Simulation summary

O vacancy holding one H in amorphous In-Mg oxide (In:Mg = 5:1); DD-PBE0 (remark: a learned potential made the glass; not checked against measurements; only 6 of 12 sites gave a value; leaves out sites that trap nothing; some of its traps are shallow in r2SCAN, and may ionise in a larger cell); σ[ε(+1/-1)], site-to-site 0.34 eV; σ of ε(+1/-1) over sites, after any downhill hop at each charge 0.39 eV
clean TiN(100), C atom (bonded to H, 2 C and Mg; one of 6 alike) of intact adsorbed MgCp2, coverage 0.86 per nm²; PBEsol ΔSCF on r2SCAN+rVV10 geometries (remark: not checked against measurements; partly dissociated, with a bond stretched by over 18%; the hole is probably overscreened in this small cell; a charge-transfer final state, so the main line may lie higher); core-level C 1s binding-energy shift (relative to C bonded to H, 2 C and Mg in gaseous MgCp2, after adding the adsorbate-free surface's work function) -1.83 eV
a free-standing (101) film of 6 cation layers cut from anatase (I41/amd) TiO2, 2×1 cell, bare, doped with 1 Be for Ti and 1 O vacancy per 39 Å² cell, dopants in the outermost cation layer; PBEsol on r2SCAN+rVV10 geometries (remark: the same calculation in r2SCAN+rVV10 missed its lab check); ΔE_seg(Be) relative to the middle of the film, < 0 if favorable -0.792 eV per Be
reaction Ir(EtCp)(chd)* → Ir(EtCp)* + chd* on Ir(211), chd: 1,3-cyclohexadiene; optB88-vdW//rev-vdW-DF2 (remark: the same calculation in rev-vdW-DF2 missed its lab check; an adsorbate's ring lies on the surface, and has nearly left its metal; no saddle was found on the path); Ea along the proposed path (from the adsorbed reactant) 0.73 eV